DFT results

| Compound | Symmetry | Method | Result |
|---|---|---|---|
| Cu₇Ag | I4/mmm | r²SCAN | elastic stiffness C11 187 GPa; elastic stiffness C12 136 GPa; elastic stiffness C13 135 GPa; elastic stiffness C33 183 GPa; elastic stiffness C44 77.4 GPa; elastic stiffness C66 80.6 GPa |
| Mo₃RhB₃ | Cmcm | r²SCAN | elastic stiffness C11 515 GPa; elastic stiffness C12 231 GPa; elastic stiffness C13 224 GPa; elastic stiffness C22 500 GPa; elastic stiffness C23 198 GPa; elastic stiffness C33 503 GPa |
| SiP₄H₈ | P2₁/c | r²SCAN+rVV10 | elastic stiffness C46 1.3 GPa |
| silver bismuth diselenide | P-3m1 | r²SCAN+rVV10 | elastic stiffness C11 93.7 GPa; elastic stiffness C12 49.5 GPa; elastic stiffness C13 49.7 GPa; elastic stiffness C33 102 GPa; elastic stiffness C44 15.1 GPa; elastic stiffness C14 5.9 GPa |
| LaCo₉Si₄ | I4/mcm | r²SCAN | elastic stiffness C11 285 GPa; elastic stiffness C12 189 GPa; elastic stiffness C13 113 GPa; elastic stiffness C33 322 GPa; elastic stiffness C44 81.7 GPa; elastic stiffness C66 81.5 GPa |
| PdTeI2 | P-1 | r²SCAN+rVV10 | elastic stiffness C44 10.1 GPa; elastic stiffness C55 15.1 GPa; elastic stiffness C66 15.0 GPa; elastic stiffness C14 0.1 GPa; elastic stiffness C15 -7.2 GPa; elastic stiffness C16 -9.1 GPa |
| SrRh₂Sn₂ | I4/mmm | r²SCAN | elastic stiffness C11 133 GPa; elastic stiffness C12 66.5 GPa; elastic stiffness C13 59.3 GPa; elastic stiffness C33 112 GPa; elastic stiffness C44 40.3 GPa; elastic stiffness C66 52.7 GPa |
| Mg₃Pt₂Ga₄ | C2/m | r²SCAN | elastic stiffness C46 -11.4 GPa |
| Sr₂Ru₂CP₂ | C2/m | r²SCAN | elastic stiffness C44 53.2 GPa; elastic stiffness C55 44.5 GPa; elastic stiffness C66 47.3 GPa; elastic stiffness C15 5.2 GPa; elastic stiffness C25 19.8 GPa; elastic stiffness C35 -11.9 GPa |
| GdC₆N₉ | Cmcm | r²SCAN | elastic stiffness C11 157 GPa; elastic stiffness C12 29.6 GPa; elastic stiffness C13 39.2 GPa; elastic stiffness C22 34.6 GPa; elastic stiffness C23 10.0 GPa; elastic stiffness C33 31.6 GPa |
| Y₄Ge₃S₁₂ | R3c | r²SCAN | elastic stiffness C11 69.4 GPa; elastic stiffness C12 51.5 GPa; elastic stiffness C13 41.2 GPa; elastic stiffness C33 108 GPa; elastic stiffness C44 24.3 GPa; elastic stiffness C14 4.9 GPa |
| Tutton's salt K₂Fe(SO₄)₂·6H₂O | - | r²SCAN+U | elastic stiffness C46 -0.3 GPa |
| CuInTeS | Cc | r²SCAN+rVV10 | elastic stiffness C44 35.0 GPa; elastic stiffness C55 35.9 GPa; elastic stiffness C66 15.0 GPa; elastic stiffness C15 1.0 GPa; elastic stiffness C25 -0.6 GPa; elastic stiffness C35 -0.4 GPa |
| K(NH₃)₂NH₂ | C222₁ | r²SCAN+rVV10 | elastic stiffness C44 9.7 GPa; elastic stiffness C55 12.4 GPa; elastic stiffness C66 9.6 GPa |
| Sn₆Te₅S | C2/m | r²SCAN+rVV10 | elastic stiffness C46 22.7 GPa |
| CaCr2O6 | C2/m | r²SCAN+U | elastic stiffness C44 60.7 GPa; elastic stiffness C55 43.5 GPa; elastic stiffness C66 22.8 GPa; elastic stiffness C15 -19.3 GPa; elastic stiffness C25 -5.9 GPa; elastic stiffness C35 -14.5 GPa |